DFT results

## extra La atom in amorphous sp²-bonded BN, charge +3, Fermi level at mid-gap, mean over cells' lowest sites
HSE06 on r2SCAN geometries results
remark: not checked against measurements; the glass is a bond-switching model; the glass settled further in some cells
solution energy (against a free La atom): -5.35 eV

## reaction IrCp(CO)2* + O* → Ir(cyclo[CCHCHCHCH])(CO)2* + OH* on Ir(211)
harmonic transition-state theory on r2SCAN+rVV10//rev-vdW-DF2 results
remark: the same calculation in rev-vdW-DF2 missed its lab check on barriers
log10 of the backward rate constant in s⁻¹ (300 °C, per site at unit coverages): -10.8

## amorphous In-Ga-Zn-O (In:Ga:Zn = 1:3:6), O atom (bonded to 2 Ga and 1 Zn; 3.77 Å from the defect) at interstitial H (charge -1; as a hydroxyl; nearest metals Ga at 2.3 Å, Zn at 2.4 Å, Zn at 2.7 Å, Zn at 2.8 Å and In at 3.0 Å)
r²SCAN results
remark: not checked against measurements; a learned potential made the glass; metals trap two of the electrons, and in HSE06 such forms are almost never as stable as charge +1; without the cell's charged background, about 0.2 eV higher per unit of positive charge; with the core hole its sign may differ
initial-state O 1s binding-energy shift (relative to its element's mean in the defect-free film): -0.13 eV
initial-state O 1s binding-energy shift (relative to the same atom without the defect): 0.10 eV

## the aqueous cleavage of the Ge-O bond of GeCl2(OH)-OGeH3 (a cluster model of GeO2) by acid hydrolysis with H3O⁺, 3 further explicit waters, etchant at 1 mol/L, associative path
ωB97M-V/SMD//B3LYP-D4 results
remark: this method missed its lab check; in ωB97M-V/SMD it lies below a neighboring minimum, so is no barrier from that side
Gibbs energy of the second transition state relative to the separated reactants (H transfer, 25 °C): 44.4 kJ/mol
Gibbs energy of the third transition state relative to the separated reactants (H transfer, 25 °C): 43.8 kJ/mol

## (100) HfF4 surface, reaction Hf(NMe2)3* + F* + Ga(NMe2)3(g) → Hf(NMe2)4* + GaF(NMe2)2(g) at a top Hf atom (originally bonded to 6 F), 1.52 nm² cell
r2SCAN+rVV10 results
remark: not checked against measurements; a state may be metastable
reaction energy of the ligand's uptake: 0.17 eV

## SiBCN glass (H atomic fraction 8%, model stoichiometry Si28B24N54C8H10), reaction B-C + HF → B-F + H-C of one molecule with one B-C bond, lowest found in a search over such bonds
r2SCAN on r2SCAN+rVV10 geometries results
remark: the same calculation in r2SCAN+rVV10 missed its lab check on reaction energies; the glass is a bond-switching model; this glass's gap and easiest reactions may be those of defects
reaction energy (from the free gas and the empty glass, negative if favourable): -2.24 eV

## gaseous InH2(NiPr2), name: (diisopropylamido)dihydridoindium
ωB97X-D3(BJ) results
In-H distance (center to ligand): 1.713 Å
In-N distance: 2.011 Å
H-In-H angle: 127 degrees
smallest H-In-N angle: 113 degrees
largest H-In-N angle: 120 degrees

## SiMe4 adsorbed on α-cristobalite SiO2(101) with 4.9 single silanols per nm², coverage 0.61 per nm², intact
RPBE-D3//r2SCAN+rVV10 results
remark: the same calculation in r2SCAN+rVV10 missed its lab check
adsorption energy (negative if bound): -0.41 eV